DFT results

CdInPS in Pmn21
functional: Boltzmann equation in r²SCAN
coherence fraction κ_C/(κ_P + κ_C) at 300 K from r2SCAN BTE calculations: 0.37 %
ratio of largest to smallest principal lattice thermal conductivity at 300 K from the phonon Boltzmann equation at the r²SCAN level: 1.36
r2SCAN BTE phonon thermal conductivity κ_ph in the direction of poorest heat conduction at 300 K: 12.86 W/mK
average phonon linewidth-to-frequency ratio at 300 K from the Boltzmann transport equation with r2SCAN: 0.57 %
average κ_L (r2SCAN, 300 K): 15.0 W/mK

Sr4BiAsO in I4mm
functional: Boltzmann equation in r²SCAN+rVV10
coherence fraction κ_C/(κ_P + κ_C) at 300 K from r2SCAN BTE calculations: 6.27 %
ratio of largest to smallest principal lattice thermal conductivity at 300 K from the phonon Boltzmann equation at the r²SCAN level: 1.36
r2SCAN BTE phonon thermal conductivity κ_ph in the direction of poorest heat conduction at 300 K: 1.53 W/mK
average phonon linewidth-to-frequency ratio at 300 K from the Boltzmann transport equation with r2SCAN: 2.90 %
lattice thermal conductivity (κ_xx + κ_yy + κ_zz)/3 at 300 K (r2SCAN, BTE): 1.90 W/mK

GaAl4P5 in R3m
functional: Boltzmann equation in r²SCAN+rVV10
coherence fraction κ_C/(κ_P + κ_C) at 300 K from r2SCAN BTE calculations: 0.31 %
ratio of largest to smallest principal lattice thermal conductivity at 300 K from the phonon Boltzmann equation at the r²SCAN level: 2.07
r2SCAN BTE phonon thermal conductivity κ_ph in the direction of poorest heat conduction at 300 K: 31.11 W/mK
average phonon linewidth-to-frequency ratio at 300 K from the Boltzmann transport equation with r2SCAN: 0.39 %
lattice thermal conductivity (κ_xx + κ_yy + κ_zz)/3 at 300 K (r2SCAN, BTE): 53.31 W/mK
average lattice thermal conductivity at 300 K for a grain size of 20 nm (r2SCAN+rVV10): 8.2 W/mK

Ag2In2Te3S in C2
functional: Boltzmann equation in r²SCAN+rVV10
coherence fraction κ_C/(κ_P + κ_C) at 300 K from r2SCAN BTE calculations: 10.36 %
ratio of largest to smallest principal lattice thermal conductivity at 300 K from the phonon Boltzmann equation at the r²SCAN level: 1.30
r2SCAN BTE phonon thermal conductivity κ_ph in the direction of poorest heat conduction at 300 K: 0.72 W/mK
average phonon linewidth-to-frequency ratio at 300 K from the Boltzmann transport equation with r2SCAN: 5.68 %
lattice thermal conductivity (κ_xx + κ_yy + κ_zz)/3 at 300 K (r2SCAN, BTE): 0.85 W/mK

Cu2MgSnSe4 in I-4
functional: Boltzmann equation in r²SCAN
coherence fraction κ_C/(κ_P + κ_C) at 300 K from r2SCAN BTE calculations: 2.06 %
ratio of largest to smallest principal lattice thermal conductivity at 300 K from the phonon Boltzmann equation at the r²SCAN level: 1.05
r2SCAN BTE phonon thermal conductivity κ_ph in the direction of poorest heat conduction at 300 K: 4.43 W/mK
average phonon linewidth-to-frequency ratio at 300 K from the Boltzmann transport equation with r2SCAN: 2.34 %
average κ_L (r2SCAN, 300 K): 4.5 W/mK

Mn2SnS4 in Cmmm
functional: Boltzmann equation in r²SCAN
coherence fraction κ_C/(κ_P + κ_C) at 300 K from r2SCAN BTE calculations: 8.80 %
average phonon linewidth-to-frequency ratio at 300 K from the Boltzmann transport equation with r2SCAN: 4.74 %

ZrSn2Se4 in R-3m
functional: Boltzmann equation in r²SCAN+rVV10
coherence fraction κ_C/(κ_P + κ_C) at 300 K from r2SCAN BTE calculations: 1.53 %
average phonon linewidth-to-frequency ratio at 300 K from the Boltzmann transport equation with r2SCAN: 1.35 %

cubic Lu2O3
functional: Boltzmann equation in r²SCAN
coherence fraction κ_C/(κ_P + κ_C) at 300 K from r2SCAN BTE calculations: 8.00 %
ratio of largest to smallest principal lattice thermal conductivity at 300 K from the phonon Boltzmann equation at the r²SCAN level: 1.00
r2SCAN BTE phonon thermal conductivity κ_ph in the direction of poorest heat conduction at 300 K: 13.79 W/mK
mean phonon Γ/ω (r2SCAN, 300 K): 1.3 %
average κ_L (r2SCAN, 300 K): 13.79 W/mK
experimental value: thermal conductivity 12.6 W/(m K) (bixbyite)

beta-Ga2Se3
functional: Boltzmann equation in r²SCAN
coherence fraction κ_C/(κ_P + κ_C) at 300 K from r2SCAN BTE calculations: 1.59 %
ratio of largest to smallest principal lattice thermal conductivity at 300 K from the phonon Boltzmann equation at the r²SCAN level: 1.45
r2SCAN BTE phonon thermal conductivity κ_ph in the direction of poorest heat conduction at 300 K: 4.43 W/mK
average phonon linewidth-to-frequency ratio at 300 K from the Boltzmann transport equation with r2SCAN: 0.98 %
lattice thermal conductivity (κ_xx + κ_yy + κ_zz)/3 at 300 K (r2SCAN, BTE): 5.26 W/mK
experimental value: Ga2Se3 (defect zinc blende, F-43m): thermal conductivity 0.51 W/(m K) (lattice part)

PmCu2BS4 in I-42m
functional: Boltzmann equation in r²SCAN
coherence fraction κ_C/(κ_P + κ_C) at 300 K from r2SCAN BTE calculations: 10.89 %
ratio of largest to smallest principal lattice thermal conductivity at 300 K from the phonon Boltzmann equation at the r²SCAN level: 1.28
r2SCAN BTE phonon thermal conductivity κ_ph in the direction of poorest heat conduction at 300 K: 2.06 W/mK
mean phonon Γ/ω (r2SCAN, 300 K): 5.1 %
average κ_L (r2SCAN, 300 K): 2.44 W/mK

TlCu2SbS4 in C2221
functional: Boltzmann equation in r²SCAN
coherence fraction κ_C/(κ_P + κ_C) at 300 K from r2SCAN BTE calculations: 25.07 %
average phonon linewidth-to-frequency ratio at 300 K from the Boltzmann transport equation with r2SCAN: 4.81 %
average κ_L (r2SCAN, 300 K): 0.70 W/mK

stannite-type Cu2MgSnS4
functional: Boltzmann equation in r²SCAN
coherence fraction κ_C/(κ_P + κ_C) at 300 K from r2SCAN BTE calculations: 2.47 %
ratio of largest to smallest principal lattice thermal conductivity at 300 K from the phonon Boltzmann equation at the r²SCAN level: 1.12
r2SCAN BTE phonon thermal conductivity κ_ph in the direction of poorest heat conduction at 300 K: 5.37 W/mK
average phonon linewidth-to-frequency ratio at 300 K from the Boltzmann transport equation with r2SCAN: 3.36 %
average κ_L (r2SCAN, 300 K): 5.8 W/mK

SnGe2Te3 in Cm
functional: Boltzmann equation in r²SCAN+rVV10
coherence fraction κ_C/(κ_P + κ_C) at 300 K from r2SCAN BTE calculations: 7.00 %
ratio of largest to smallest principal lattice thermal conductivity at 300 K from the phonon Boltzmann equation at the r²SCAN level: 1.76
r2SCAN BTE phonon thermal conductivity κ_ph in the direction of poorest heat conduction at 300 K: 1.41 W/mK
average phonon linewidth-to-frequency ratio at 300 K from the Boltzmann transport equation with r2SCAN: 2.00 %
lattice thermal conductivity (κ_xx + κ_yy + κ_zz)/3 at 300 K (r2SCAN, BTE): 2.09 W/mK

Mg8ZnN6 in P63/mcm
functional: Boltzmann equation in r²SCAN
coherence fraction κ_C/(κ_P + κ_C) at 300 K from r2SCAN BTE calculations: 10.57 %
ratio of largest to smallest principal lattice thermal conductivity at 300 K from the phonon Boltzmann equation at the r²SCAN level: 1.42
r2SCAN BTE phonon thermal conductivity κ_ph in the direction of poorest heat conduction at 300 K: 6.09 W/mK
average phonon linewidth-to-frequency ratio at 300 K from the Boltzmann transport equation with r2SCAN: 2.55 %
average κ_L (r2SCAN, 300 K): 6.95 W/mK

MoB2S4 in R-3m
functional: Boltzmann equation in r²SCAN+rVV10
coherence fraction κ_C/(κ_P + κ_C) at 300 K from r2SCAN BTE calculations: 0.00 %
mean fractional phonon linewidth ⟨Γ/ω⟩ at T = 300 K from vdW-corrected r²SCAN: 0.2 %
lattice thermal conductivity (κ_xx + κ_yy + κ_zz)/3 at 300 K (r2SCAN, BTE): 93.42 W/mK

Y2Bi2O7 in P21
functional: Boltzmann equation in r²SCAN
coherence fraction κ_C/(κ_P + κ_C) at 300 K from r2SCAN BTE calculations: 58.83 %
ratio of largest to smallest principal lattice thermal conductivity at 300 K from the phonon Boltzmann equation at the r²SCAN level: 1.26
r2SCAN BTE phonon thermal conductivity κ_ph in the direction of poorest heat conduction at 300 K: 0.92 W/mK
average phonon linewidth-to-frequency ratio at 300 K from the Boltzmann transport equation with r2SCAN: 4.41 %
lattice thermal conductivity (κ_xx + κ_yy + κ_zz)/3 at 300 K (r2SCAN, BTE): 1.04 W/mK

La4O4S3 in Amm2
functional: Boltzmann equation in r²SCAN
coherence fraction κ_C/(κ_P + κ_C) at 300 K from r2SCAN BTE calculations: 3.51 %
ratio of largest to smallest principal lattice thermal conductivity at 300 K from the phonon Boltzmann equation at the r²SCAN level: 2.16
r2SCAN BTE phonon thermal conductivity κ_ph in the direction of poorest heat conduction at 300 K: 3.58 W/mK
average phonon linewidth-to-frequency ratio at 300 K from the Boltzmann transport equation with r2SCAN: 1.77 %
average κ_L (r2SCAN, 300 K): 5.9 W/mK

Cs2MgGeTe4 in I-42m
functional: Boltzmann equation in r²SCAN+rVV10
coherence fraction κ_C/(κ_P + κ_C) at 300 K from r2SCAN BTE calculations: 6.21 %
ratio of largest to smallest principal lattice thermal conductivity at 300 K from the phonon Boltzmann equation at the r²SCAN level: 2.22
r2SCAN BTE phonon thermal conductivity κ_ph in the direction of poorest heat conduction at 300 K: 0.76 W/mK
average phonon linewidth-to-frequency ratio at 300 K from the Boltzmann transport equation with r2SCAN: 2.10 %
direction-averaged lattice thermal conductivity κ_L at 300 K from dispersion-corrected r2SCAN: 1.07 W/mK

Be2Si2As3P in C2
functional: Boltzmann equation in r²SCAN
coherence fraction κ_C/(κ_P + κ_C) at 300 K from r2SCAN BTE calculations: 0.05 %
ratio of largest to smallest principal lattice thermal conductivity at 300 K from the phonon Boltzmann equation at the r²SCAN level: 1.05
r2SCAN BTE phonon thermal conductivity κ_ph in the direction of poorest heat conduction at 300 K: 88.47 W/mK
average phonon linewidth-to-frequency ratio at 300 K from the Boltzmann transport equation with r2SCAN: 0.28 %
average κ_L (r2SCAN, 300 K): 90.72 W/mK

Sc2SeS2 in Immm
functional: Boltzmann equation in r²SCAN
coherence fraction κ_C/(κ_P + κ_C) at 300 K from r2SCAN BTE calculations: 1.45 %
ratio of largest to smallest principal lattice thermal conductivity at 300 K from the phonon Boltzmann equation at the r²SCAN level: 1.66
r2SCAN BTE phonon thermal conductivity κ_ph in the direction of poorest heat conduction at 300 K: 7.66 W/mK
average phonon linewidth-to-frequency ratio at 300 K from the Boltzmann transport equation with r2SCAN: 1.48 %
lattice thermal conductivity (κ_xx + κ_yy + κ_zz)/3 at 300 K (r2SCAN, BTE): 10.06 W/mK
average lattice thermal conductivity at 300 K for a grain size of 20 nm (r2SCAN): 3.7 W/mK

Hg3ZnS4 in Pmn21
functional: Boltzmann equation in r²SCAN+rVV10
coherence fraction κ_C/(κ_P + κ_C) at 300 K from r2SCAN BTE calculations: 29.50 %
ratio of largest to smallest principal lattice thermal conductivity at 300 K from the phonon Boltzmann equation at the r²SCAN level: 1.14
r2SCAN BTE phonon thermal conductivity κ_ph in the direction of poorest heat conduction at 300 K: 0.50 W/mK
average phonon linewidth-to-frequency ratio at 300 K from the Boltzmann transport equation with r2SCAN: 6.90 %
lattice thermal conductivity (κ_xx + κ_yy + κ_zz)/3 at 300 K (r2SCAN, BTE): 0.54 W/mK

Pt2HfO6 in Pmn21
functional: Boltzmann equation in r²SCAN
coherence fraction κ_C/(κ_P + κ_C) at 300 K from r2SCAN BTE calculations: 1.30 %
ratio of largest to smallest principal lattice thermal conductivity at 300 K from the phonon Boltzmann equation at the r²SCAN level: 2.65
r2SCAN BTE phonon thermal conductivity κ_ph in the direction of poorest heat conduction at 300 K: 17.16 W/mK
average phonon linewidth-to-frequency ratio at 300 K from the Boltzmann transport equation with r2SCAN: 0.79 %
lattice thermal conductivity (κ_xx + κ_yy + κ_zz)/3 at 300 K (r2SCAN, BTE): 27.99 W/mK

MgHgSn2P4 in I-4
functional: Boltzmann equation in r²SCAN+rVV10
coherence fraction κ_C/(κ_P + κ_C) at 300 K from r2SCAN BTE calculations: 1.34 %
ratio of largest to smallest principal lattice thermal conductivity at 300 K from the phonon Boltzmann equation at the r²SCAN level: 1.25
r2SCAN BTE phonon thermal conductivity κ_ph in the direction of poorest heat conduction at 300 K: 3.84 W/mK
average phonon linewidth-to-frequency ratio at 300 K from the Boltzmann transport equation with r2SCAN: 0.91 %
lattice thermal conductivity (κ_xx + κ_yy + κ_zz)/3 at 300 K (r2SCAN, BTE): 4.48 W/mK

Mg3Si2O5(OH)4 in P31m
functional: Boltzmann equation in r²SCAN+rVV10
coherence fraction κ_C/(κ_P + κ_C) at 300 K from r2SCAN BTE calculations: 7.00 %
ratio of largest to smallest principal lattice thermal conductivity at 300 K from the phonon Boltzmann equation at the r²SCAN level: 5.18
r2SCAN BTE phonon thermal conductivity κ_ph in the direction of poorest heat conduction at 300 K: 3.90 W/mK
average phonon linewidth-to-frequency ratio at 300 K from the Boltzmann transport equation with r2SCAN: 7.10 %
direction-averaged lattice thermal conductivity κ_L at 300 K from dispersion-corrected r2SCAN: 14.78 W/mK
experimental value: thermal conductivity 2.33 W/(m K) (lizardite, 298 K)